{"formula": "α-Ga2O3", "sg": "R-3c, No. 167", "xc": "Kwant, on bands from HSE06 with spin-orbit coupling", "remark": "or less, for an indirect gap, without phonons", "peak forward tunneling current density [log₁₀ of A/cm²]": -6, "reverse tunneling current at V_R = 0.3 V [log₁₀ of A/cm²]": -6}
{"formula": "(110)-oriented orthorhombic FePO4 surface", "sg": "Imma, No. 74", "xc": "r²SCAN+U", "remark": "may be polar", "γ_surf [J/m²]": 0.97}
{"formula": "trigonal Ba4Nb2O9", "sg": "P321, No. 150", "xc": "MPB, on r²SCAN with the gap of HSE06", "minimum wavelength for anomalous GVD in a waveguide [nm]": 622}
{"formula": "Hf7TiO16", "sg": "P-1", "xc": "r²SCANh, of the electrons alone, at long wavelengths", "birefringence magnitude": 0.083, "optical index n": 2.135}
{"formula": "Y6MoO12", "sg": "R-3", "xc": "r²SCAN+rVV10", "net spin moment [μB per atom]": 0.00}
{"formula": "rhombohedral SrAl2As2O7", "sg": "R32, No. 155", "xc": "DFT (r2SCAN)", "r2SCAN phonon thermal conductivity in the a direction at 300 K from Boltzmann transport theory [W/mK]": 4.86, "b-axis κ_l at T = 300 K obtained by solving the BTE with the r²SCAN functional [W/mK]": 4.86, "lattice thermal conductivity along the c axis at 300 K (BTE, r2SCAN) [W/mK]": 3.43, "r2SCAN BTE mean free path Λ_50 at 50% thermal conductivity accumulation at 300 K [nm]": 21.9, "κ_L (avg., isotopically pure, 300 K, r2SCAN-BTE) [W/mK]": 4.38, "relative weight of four-phonon processes in the scattering of heat-conducting phonons at 300 K (r2SCAN Boltzmann transport) [%]": 11.0}
{"formula": "orthorhombic Sc4ZnS2", "sg": "Cmcm, No. 63", "xc": "anisotropic Eliashberg theory in r²SCAN", "anisotropic Eliashberg T_c (r2SCAN, with any spin-orbit correction) [K]": 1.4}
{"formula": "beta-Sr2SiO4", "xc": "hybrid DFT (HSE06)", "lattice contribution to the a-axis thermal conductivity at 300 K (HSE06 + BTE) [W/mK]": 1.52, "bb component of the lattice thermal conductivity tensor at 300 K (BTE with HSE06 force constants) [W/mK]": 2.04, "κ_L along c at 300 K (HSE06, phonon BTE) [W/mK]": 1.46, "κ-weighted median phonon MFP (HSE06, BTE, 300 K) [nm]": 12.6, "HSE06-BTE average κ_lat at 300 K with no isotope scattering [W/mK]": 1.66, "relative weight of the four-phonon channel in the scattering of phonons that carry heat, from HSE06-based Boltzmann transport at 300 K [%]": 11.9}